First-principles data

- Ta-Cu compound TaCu5 (P4/mmm, no. 123), (110) slab, film 7.7 angstroms in thickness: r2SCAN+D3(BJ)-ATM+SOC density of states within about 0.2 eV of the Fermi level 0.590 states/eV per atom
- Y4Zn3Al (R-3m): HSE06 hybrid DFT density of states within about 0.2 eV of the Fermi level 0.606 states/eV per atom
- MgHN (Ama2, no. 40), (110) slab, film 8.8 angstroms in thickness: rev-vdW-DF2 ionization potential 4.76 eV
- calcium zinc oxide (CaZnO2) (Pnma, no. 62), (001) slab, film 5.3 angstroms in thickness: TM electron affinity 3.17 eV
- InGa3AsSb3 (R3m, no. 160), neutral indium on the antimony site (next to 3 Ga and 1 In), 32 atoms/cell: r2SCAN meta-GGA mean outward shift of the defect site's first shell of neighbours -0.029 Å, largest shift of a host atom 0.065 Å
- Ta-Nb compound Ta8Nb5 (P-1, no. 2): r2SCAN meta-GGA density of states within about 0.4 eV of the Fermi level 1.254 states/eV per atom
- Hf4Ni4Si5Ge3 (Cm, no. 8): PET-OMat-S (machine-learned potential) shear modulus (Hill average) 43.32 GPa, Young's modulus (Hill average) 118.5 GPa, highest zone-centre vibration of the computed cell 490.2 cm⁻¹, energy of mixing from HfNiSi2 and HfNiGe2 in the Cmcm structure 20.78 meV/atom, Poisson's ratio (Hill average) 0.368, longitudinal speed of sound in a polycrystal 4.794 km/s
- CdZnGeO4 (Cm), N substituting for O (site 4 of 8), 4.17% N: DFT (PBEsol) net spin moment of the cell 1 μB, largest spin moment on one atom 0.424 μB
- Hf5CN4 (I4/mmm, no. 139), neutral hafnium vacancy (next to 1 C and 5 N), 50-atom cell, chemical potentials of the pure elements: BEEF-vdW (remark: doubtful: it includes the strain energy of another functional's geometry) defect formation energy 2.52 eV
- ZnAl3 (P4/mmm), (110) surface, 10.0 Å film: HSE06 hybrid DFT work function 4.41 eV
- antiperovskite Cr3PtN, sulfur dopant on a nitrogen site, 1 of 8 replaced: r2SCAN meta-GGA (remark: doubtful) density of states within about 0.4 eV of the Fermi level 0.901 states/eV per atom, spin polarisation near the Fermi level 42.60 %, largest spin moment on one atom 2.687 μB
- niobium boride (NbB2) (P-3m1, no. 164), bismuth dopant on a niobium site, 1 of 18 replaced: optB86b-vdW (remark: doubtful: it includes the strain energy of another functional's geometry) substitution energy 7.92 eV
- α-Sr2VO4 (I4/mmm, no. 139): PBEsol+DMFT largest lasting moment of a d shell in the paramagnet 0.684 μB, largest instantaneous moment of a d shell 1.575 μB
- Sn3Ge2Se10 (P-3m1, no. 164), neutral germanium on the selenium site (site 1 of 5), 45 atoms/cell: DFT-LDA density of states within about 0.4 eV of the Fermi level 0.453 states/eV per atom
- zirconium indium nitride (Zr4In2N) (I41/amd, no. 141), (110) slab, film 7.8 angstroms in thickness: HSE06 hybrid DFT computed band gap 0.00 eV
- magnesium selenide (MgSe) (Pmmn, no. 59), sulfur dopant on a selenium site (site 2 of 2), x_S = 4.17%: HSE06 hybrid DFT lattice constant a 4.219 Å, lattice constant b 12.96 Å, lattice constant c 6.203 Å, mean distance from the doped site to its 4 nearest neighbours 2.477 Å, change in volume per atom -0.525 %